Simulation summary

At the DFT-r2SCAN level, ordered Sr0.5Ca0.5P2 (C2) (remark: doubtful: the k-mesh, or the interpolation on it, may be too coarse) shows a density of states within about 0.2 eV of the Fermi level of 0.235 states/eV per atom.
According to DFT-PBEsol, Au5Zn3 (P4/mmm) has a density of states within about 0.2 eV of the Fermi level of 0.237 states/eV per atom.
According to OFR2, Cu2Ta (Fd-3m) has a density of states within about 0.2 eV of the Fermi level of 1.805 states/eV per atom.
At the WC level, Ti3Ru (Immm) shows a density of states within about 0.2 eV of the Fermi level of 1.124 states/eV per atom and a mean Fermi velocity of 2.589 10⁵ m/s.
At the DFT-r2SCAN level, URb2Br6 (Fm-3m) (remark: doubtful) shows a density of states within about 0.2 eV of the Fermi level of 0.935 states/eV per atom and a spin polarisation near the Fermi level of 100 %.
At the DFT-r2SCAN level, Hf3Zr2N4 (C2/m) (-2.4% biaxial strain in the (001) plane) shows a density of states within about 0.2 eV of the Fermi level of 0.308 states/eV per atom, an energy relative to the unstrained cell of 23.45 meV/atom and a mean in-plane stress, positive in tension of -12.35 GPa.
At the OFR2 level, epsilon-FeSi-type NiSi (shear strain of +3% between the [001] and [110] directions) shows a density of states within about 0.2 eV of the Fermi level of 0.329 states/eV per atom.
According to DFT-r2SCAN, MoSrS3 (Pm-3m) (at p = 3 GPa) has a density of states within about 0.2 eV of the Fermi level of 0.479 states/eV per atom.
At the DFT-PBEsol level, Al3Co2W3 (P-62m) (+2.4% (11-20) biaxial strain) shows a density of states within about 0.2 eV of the Fermi level of 0.712 states/eV per atom, an energy relative to the unstrained cell of 15.17 meV/atom and a mean in-plane stress, positive in tension of 7.285 GPa.
At the TPSS level, FeAlSi2 (Cmcm) (+4.5% uniaxial strain along [001], other dimensions held) shows a density of states within about 0.2 eV of the Fermi level of 0.374 states/eV per atom.
At the DFT (LDA) level, Ni4Sr2Si3 (I-4m2) (same cell size and shape as Sr2Pt4Si3) (remark: doubtful) shows a density of states within about 0.2 eV of the Fermi level of 0.872 states/eV per atom.
According to DFT (LDA), V2Zr (P6/mmm) has a density of states within about 0.2 eV of the Fermi level of 1.628 states/eV per atom.
According to DFT-PBEsol, V4IrNi3 (R-3m) has a density of states within about 0.2 eV of the Fermi level of 1.161 states/eV per atom, a spin polarisation near the Fermi level of -18.41 % and a largest spin moment on one atom of 0.445 μB.
According to DFT (LDA), IrHf2Si2 (P4/mbm) (shear strain of +3% between the [100] and [001] directions) has a density of states within about 0.2 eV of the Fermi level of 0.424 states/eV per atom.
At the DFT-PBEsol level, Al2Co4FeW (R-3m) (remark: doubtful: two programs disagree under PBEsol) shows a density of states within about 0.2 eV of the Fermi level of 0.877 states/eV per atom.
At the GAM level, AgCoRu6 (Pm-3) shows a density of states within about 0.2 eV of the Fermi level of 1.476 states/eV per atom, a spin polarisation near the Fermi level of 2.54 % and a largest spin moment on one atom of 1.977 μB.
According to r2SCAN+SOC, MnSr3O (Pm-3m) has a density of states within about 0.2 eV of the Fermi level of 0.744 states/eV per atom, a largest spin moment on one atom of 4.489 μB and a largest orbital moment on one atom, in size of 0.001 μB.
According to DFT-r2SCAN, Ni2Co5Mn3 (P3m1) (remark: doubtful) has a density of states within about 0.2 eV of the Fermi level of 0.848 states/eV per atom and a largest spin moment on one atom of 3.297 μB.
According to DFT-HSE06, GaIn2P2As (Immm) (at p = 20 GPa) has a density of states within about 0.2 eV of the Fermi level of 0.354 states/eV per atom.
At the DFT-HSE06 level, Al3PtY4 (Pmm2) shows a density of states within about 0.2 eV of the Fermi level of 0.484 states/eV per atom.
According to HLE17, Hf2TiWAlN5 (Imm2) has a density of states within about 0.2 eV of the Fermi level of 0.436 states/eV per atom.
At the DFT (LDA) level, HfPt2Al (Fm-3m) shows a density of states within about 0.2 eV of the Fermi level of 0.533 states/eV per atom and a mean Fermi velocity of 6.398 10⁵ m/s.
According to DFT-r2SCAN, TiSi (Cmmm) has a density of states within about 0.2 eV of the Fermi level of 0.540 states/eV per atom, a mean Fermi velocity of 4.818 10⁵ m/s, a shear modulus (Hill average) of 52.55 GPa, a Young's modulus (Hill average) of 139.8 GPa, a Poisson's ratio (Hill average) of 0.330 and a longitudinal speed of sound in a polycrystal of 6.890 km/s. In the lab, TiSi (Pnma) shows a Young's modulus of 214.84 GPa.
According to DFT-PBEsol, TiMo2TaSi4 (Pmm2) (-2.4% biaxial strain in the (100) plane) (remark: doubtful) has a density of states within about 0.2 eV of the Fermi level of 0.445 states/eV per atom and an energy relative to the unstrained cell of 15.50 meV/atom.
According to r2SCAN+SOC, ordered Mo0.5W2.5Ta (Pm) has a density of states within about 0.2 eV of the Fermi level of 0.341 states/eV per atom.
According to DFT-PBEsol, TiCu2Al (P63/mmc) (+1.5% biaxial strain in the (0001) plane, other dimensions held) has a density of states within about 0.2 eV of the Fermi level of 0.438 states/eV per atom, an energy relative to the unstrained cell of 6.119 meV/atom and a mean in-plane stress, positive in tension of 4.972 GPa.
At the DFT-r2SCAN level, CoPtZr2 (P21/m) (remark: doubtful) shows a density of states within about 0.2 eV of the Fermi level of 0.755 states/eV per atom.
At the DFT (LDA) level, Co2UGe2 (I4/mmm) (+2.4% (001) biaxial strain) shows a density of states within about 0.2 eV of the Fermi level of 1.791 states/eV per atom, a spin polarisation near the Fermi level of 55.21 %, a largest spin moment on one atom of 1.062 μB, an energy relative to the unstrained cell of 8.465 meV/atom and a mean in-plane stress, positive in tension of 4.499 GPa.
According to r2SCAN-L, B2Al2NP3 (P3m1) (under uniaxial strain of +1% in the [11-20] direction, other dimensions fixed) has a density of states within about 0.2 eV of the Fermi level of 0.029 states/eV per atom.
At the AM05 level, Cu2AuAl (P4/mmm) shows a density of states within about 0.2 eV of the Fermi level of 0.319 states/eV per atom and a mean Fermi velocity of 9.267 10⁵ m/s.
According to GFN1-xTB (tight binding), ordered Ge2.5Si0.5C2 (Imm2) has a density of states within about 0.2 eV of the Fermi level of 0.203 states/eV per atom.
According to DFT-HSE06, Ga2Au5Ca (Immm) has a density of states within about 0.2 eV of the Fermi level of 0.339 states/eV per atom.